## GeO<sub>4</sub>Sn (#109), (110) slab, 7.0 Å thick
PBE+D3 results
calculated lowest direct band-gap energy E<sub>dir</sub>: 1.594 eV